InAlBP3 (P3m1, #156) by DFT-HSE06 -> ΔHf -0.16 eV/atom
ThPbI6 (P-31c, #163) by r2SCAN+rVV10 -> ΔHf -1.42 eV/atom
NiTa2Se6 (C2/m, #12) by PET-OMat-S (machine-learned potential) (remark: doubtful: it includes the strain energy of another functional's geometry) -> ΔHf -0.66 eV/atom
ZrTa7C4 (P3m1) by DFT-PBEsol -> ΔHf -0.65 eV/atom
HfNiGe (F-43m, #216) by SevenNet-l3i5 (machine-learned potential) -> ΔHf -0.69 eV/atom
La3RhIn4 (Im-3m, #229) by BEEF-vdW -> ΔHf -0.24 eV/atom
Li3AlGa2O6 (Cm, #8) by DFT-PBEsol -> ΔHf -2.09 eV/atom
In5GaP4As2 (Cm, #8) by DFT (LDA) (remark: doubtful: it includes the strain energy of another functional's geometry) -> ΔHf -0.23 eV/atom
ZrTa3Al2C2 (P3m1) by DFT-HSE06 (remark: doubtful: it includes the strain energy of another functional's geometry) -> ΔHf -0.70 eV/atom
CdAl4Sb4S (R3m, #160) by DFT-r2SCAN -> ΔHf -0.38 eV/atom
BaSr7Pd2Au6 (Fmm2, #42) by MACE-MPA-0 (machine-learned potential) -> ΔHf -0.74 eV/atom
AuSn3Sb (P2_1/c, #14) by DFT-HSE06 (remark: doubtful: it includes the strain energy of another functional's geometry) -> ΔHf 0.05 eV/atom
WRuNiSi3 (R3m) by DFT (LDA) (remark: doubtful: it includes the strain energy of another functional's geometry) -> ΔHf -0.21 eV/atom
ScPdAuAg (I-4m2) by DFT (LDA) (remark: doubtful: it includes the strain energy of another functional's geometry) -> ΔHf -0.64 eV/atom
Ba2Se3S (P1) by optPBE-vdW (remark: doubtful: it includes the strain energy of another functional's geometry) -> ΔHf -1.51 eV/atom
KBiSe2 (R3m, #160) by BLYP (remark: doubtful: it includes the strain energy of another functional's geometry) -> ΔHf -0.78 eV/atom
Rh2Co3 (P-6m2, #187) by DFT (LDA) (remark: doubtful: it includes the strain energy of another functional's geometry) -> ΔHf 0.09 eV/atom
GdPd2Ga2Si (Cmmm, #65) by DFT-PBEsol -> ΔHf -0.77 eV/atom
Sn2Ge2SeS5 (P2_1, #4) by PET-MAD-S 1.6 (machine-learned potential) (remark: doubtful: it includes the strain energy of another functional's geometry) -> ΔHf -0.45 eV/atom
Pb2CdSnSe4 (R3m) by DFT-r2SCAN -> ΔHf -0.60 eV/atom
ScInTe3 (Cmc21) by DFT-HSE06 (remark: doubtful: it includes the strain energy of another functional's geometry) -> ΔHf -0.94 eV/atom
Cu3Ag2Zn (Cmmm, #65) by rMS-RPBEl (remark: doubtful: it includes the strain energy of another functional's geometry) -> ΔHf 0.04 eV/atom
Sn2SeSO10 (C2, #5) by PBEsol+D3(BJ) (remark: doubtful: it includes the strain energy of another functional's geometry) -> ΔHf -1.28 eV/atom
Rb2PbGe2Se4 (C2/m, #12) by DFT-PBEsol -> ΔHf -0.64 eV/atom
La2GaAl2Si3 (Pm) by DFT-HSE06 -> ΔHf -0.51 eV/atom
Cu4AlGa3Se2Te6 (P1, #1) by PBEsol+D3(BJ) (remark: doubtful: it includes the strain energy of another functional's geometry) -> ΔHf -0.19 eV/atom
Sc4C2SbTe (P-6m2, #187) by TM (remark: doubtful: it includes the strain energy of another functional's geometry) -> ΔHf -0.89 eV/atom
dittmarite-type KH2NiPO5 by DFT-HSE06 -> ΔHf -1.85 eV/atom
Sc2TiAs3 (I4/mmm, #139) by DFT-r2SCAN -> ΔHf -1.38 eV/atom
Fe2PtB2 (P4/mbm) by SevenNet-l3i5 (machine-learned potential) -> ΔHf -0.23 eV/atom
Nb5VIrAu (Pmm2, #25) by DFT-PBEsol -> ΔHf -0.26 eV/atom
Rh3Ni (I4/mmm, #139) by DFT-PBEsol -> ΔHf 0.03 eV/atom